DFT results

Calculations on perovskite YGaO3 (space group Pnma) with MACE-MPA-0+D3(BJ) (machine-learned potential) yield a lowest optical phonon frequency at Γ (imaginary shown as negative) of 107.9 cm⁻¹. With DFT-PBEsol, we obtain for NiAgCu2 (space group R3m) a lowest optical phonon frequency at Γ (imaginary shown as negative) of 38.56 cm⁻¹. With MACE-MPA-0 (machine-learned potential), we obtain for Ti4Co (space group I4/m) a lowest optical phonon frequency at Γ (imaginary shown as negative) of 77.19 cm⁻¹. With DFT-PBEsol, we obtain for AgZn2GaS4 (space group I-42m) a lowest optical phonon frequency at Γ (imaginary shown as negative) of 58.24 cm⁻¹. Calculations on La6Co2Pd (space group P-31m) with DFT-PBEsol yield a lowest optical phonon frequency at Γ (imaginary shown as negative) of 33.63 cm⁻¹. With PET-OMAD-S (machine-learned potential), we obtain for Ba2Au3 (space group R-3m) a lowest optical phonon frequency at Γ (imaginary shown as negative) of 49.38 cm⁻¹. Calculations on Sr3Al2SnGe (space group Imm2) with SevenNet-0 (machine-learned potential) yield a lowest optical phonon frequency at Γ (imaginary shown as negative) of 43.11 cm⁻¹. Calculations on YRhBi2 (space group P4/nmm) with PET-MAD-S 1.6 (machine-learned potential) yield a lowest optical phonon frequency at Γ (imaginary shown as negative) of 29.29 cm⁻¹. Calculations on CaMgIn (space group P4/nmm) with MACE-MPA-0 (machine-learned potential) yield a lowest optical phonon frequency at Γ (imaginary shown as negative) of 65.91 cm⁻¹. Calculations on La2YNi (space group Pnma) with DFT-PBEsol yield a lowest optical phonon frequency at Γ (imaginary shown as negative) of 41.57 cm⁻¹. With MACE-MPA-0 (machine-learned potential), we obtain for SmNi4Sn2 (space group I4/mcm) a lowest optical phonon frequency at Γ (imaginary shown as negative) of 61.77 cm⁻¹. Calculations on SrBe2PAs (space group I4mm) with DFT-PBEsol yield a lowest optical phonon frequency at Γ (imaginary shown as negative) of 96.52 cm⁻¹.